Task: estimate the r²SCAN with HSE06 band edges result for magnesium-site lithium in MgHfN2 [#141].
Answer: transition level ε(0/−) measured from the VBM 0.01 eV and transition level ε(0/−) measured down from the CBM 1.78 eV

Q: What does DFT-HSE06 give for interstitial lithium in 1T-titanium disulfide [#164]?
A: The transition level ε(+/0) measured from the VBM is 0.62 eV and the transition level ε(+/0) measured down from the CBM is 0.00 eV.

Task: estimate the DD-RSH-CAM result for interstitial O in MgP2O6 [C2/c].
Answer: transition level ε(2+/+) measured from the VBM 1.14 eV, transition level ε(2+/+) measured down from the CBM 9.55 eV, transition level ε(+/0) measured from the VBM 3.54 eV, transition level ε(+/0) measured down from the CBM 7.15 eV, transition level ε(0/2−) measured from the VBM 5.15 eV and transition level ε(0/2−) measured down from the CBM 5.54 eV

Q: What does DFT-r2SCAN give for the boron–hydrogen complex (B(Si)–H(i)) in 4H-silicon carbide [#186] (remark: at or just beyond a band edge in HSE06)?
A: The transition level ε(−/2−) measured from the VBM is 2.81 eV.

Task: estimate the DFT-HSE06 result for a sulfur interstitial in InSbS3 [#62].
Answer: transition level ε(2+/0) measured from the VBM 0.97 eV and transition level ε(2+/0) measured down from the CBM 1.17 eV

Task: estimate the r²SCAN with HSE06 band edges result for silver-site strontium in Ag6Mo10O33 [#2] (crystallographic site 2i, (x, y, z) = (0.16, 0.48, 0.21)) (remark: further charges may be stable).
Answer: transition level ε(+/0) measured from the VBM 2.42 eV and transition level ε(+/0) measured down from the CBM 0.70 eV

Q: What does DD-RSH-CAM give for Ge vacancy in Al6Ge5 [R-3c] (site 18e at 0.35 0 0.25)?
A: The transition level ε(3−/4−) measured from the VBM is 0.59 eV and the transition level ε(3−/4−) measured down from the CBM is 0.02 eV.

Q: What does r²SCAN with HSE06 band edges give for Ni on Sc's site in AgScSe2 [P-3m1]?
A: The transition level ε(−/3−) measured from the VBM is 1.43 eV and the transition level ε(−/3−) measured down from the CBM is 0.08 eV.